YZr2Ga(110) surface (space group Cmcm, no. 63), 8.3 Å thick layer / r2SCAN / density of states N(E) averaged over approximately E_F ± 0.2 eV: 1.004 states/eV per atom
BaZn (space group Pm-3m) / vdW-DF-cx / density of states N(E) averaged over approximately E_F ± 0.2 eV: 0.691 states/eV per atom / avg. Fermi velocity v_F: 6.605 10⁵ m/s
La2Mn2CGe2(010) surface (space group C2/m, no. 12), 10.2 Å thick layer / HSE06 / density of states N(E) averaged over approximately E_F ± 0.2 eV: 0.389 states/eV per atom / spin polarisation near the Fermi level: 12.48 % / maximum site-projected spin moment: 3.295 μ_B
FePd6Zn5(100) surface (space group C2/m, no. 12), 13.0 Å thick layer / HSE06 / density of states N(E) averaged over approximately E_F ± 0.2 eV: 0.227 states/eV per atom / spin polarisation near the Fermi level: -1.44 % / maximum site-projected spin moment: 3.589 μ_B
TaMo3 (space group Fm-3m), (110) surface, 13.4 Å film / r2SCAN+SOC (remark: doubtful) / density of states N(E) averaged over approximately E_F ± 0.2 eV: 0.621 states/eV per atom
Ti6CrGa5(001) surface (space group Immm, no. 71), 12.0 Å thick layer / PBEsol / density of states N(E) averaged over approximately E_F ± 0.2 eV: 1.012 states/eV per atom
TiW2(110) surface (space group I4/mmm, no. 139), 11.1 Å thick layer / TASK / density of states N(E) averaged over approximately E_F ± 0.2 eV: 0.825 states/eV per atom
V2Mo5 (space group C2/m, no. 12) / LDA / density of states N(E) averaged over approximately E_F ± 0.2 eV: 0.575 states/eV per atom
MgSc3Pd2 (space group P4/mmm) / r2SCAN / density of states N(E) averaged over approximately E_F ± 0.2 eV: 0.713 states/eV per atom
Ir3Zn7(100) surface (space group C2/m, no. 12), 13.3 Å thick layer / BEEF-vdW / density of states N(E) averaged over approximately E_F ± 0.2 eV: 0.330 states/eV per atom
ScZrSnC (space group P-6m2, no. 187) / HSE06 / density of states N(E) averaged over approximately E_F ± 0.2 eV: 0.275 states/eV per atom
SrCaZn2Si2(11-20) surface (space group P-3m1, no. 164), 10.5 Å thick layer / PBEsol / density of states N(E) averaged over approximately E_F ± 0.2 eV: 0.148 states/eV per atom